formula, space group, case, functional, remark, result, lab value
MgAuZn2Se4, No. 121, -, HISS, without LO-TO splitting, ω_max(Γ) 280 cm^-1, -
K2AgIrCl6, P-3m1, +1% uniaxial strain along [1-100], DFT-LDA, -, atomic volume 25.0 Å^3/atom, -
TiIrZnAl, No. 216, -, PBEsol on HSE06 bands with spin–orbit coupling, -, "isotropically averaged electron mobility μ_e at 300 K 31.67 cm² V⁻¹ s⁻¹; μ_h (300 K, directional average) 89.57 cm² V⁻¹ s⁻¹", -
ZnAg5, No. 123, -, DFT (PBEsol), -, density of states within about 0.2 eV of the Fermi energy 0.272 states/eV per atom; ħω_p (directional average) 8.481 eV; intraband plasma energy for polarisation parallel to the basal plane 8.444 eV; c-axis unscreened plasma energy 8.555 eV; ρ_0λ averaged over transport directions 9.014 10⁻¹⁶ Ω m²; ρ_0λ within the basal plane 8.791 10⁻¹⁶ Ω m², -
Ag2Al2Se2TeS, No. 1, -, DFT (PBEsol), -, softest optical mode frequency at q = 0 (negative if unstable) 22.75 cm^-1, -
CuAgAl2O4, No. 82, -, vdW-DF2, -, atomic volume 12.9 Å^3/atom, -
mohite (Cu2SnS3), -, +0.5% strain applied along the [001] axis, HISS, -, calculated energy gap 1.40 eV, -
AgCuO2, Pmmm, -, r2SCAN meta-GGA, -, unit-cell parameter b 3.345 Å; c lattice constant 5.415 Å; ρ 6.610 g/cm3; average nearest-neighbor distance 1.964 Å, -
Au2CuSi, P4/mmm, -, HSE06 hybrid DFT, -, density of states within about 0.2 eV of the Fermi energy 0.259 states/eV per atom; ⟨v_F⟩ 10.36 10⁵ m/s, -
Cs4Cu4Te3Se, No. 8, "uniaxial ε_[100] = -4.5%, ε_⊥ = 0", optB86b-vdW, -, calculated lowest direct bandgap 1.583 eV, -
berndtite (SnS2), No. 164, -, HSE06+D3(BJ), -, calculated energy gap 2.23 eV, "band gap 2.2 eV (298 K, direct)"
Na2SnO3, No. 15, -, r2SCAN meta-GGA, -, direction-averaged optical dielectric constant 2.893; polarization-averaged long-wavelength refractive index 1.701, -